According to r²SCAN, FeRu3 (Pm-3m) (remark: doubtful: it includes the strain energy of another functional's geometry) has a mixing enthalpy (reference states: Ru and Fe, both in space group Fm-3m) of -161.6 meV atom⁻¹.